First-principles data

Formula, Space group, Theory, Bulk modulus [GPa]
Bi2Hf, "Pnnm, no. 58", r2SCAN+rVV10, 80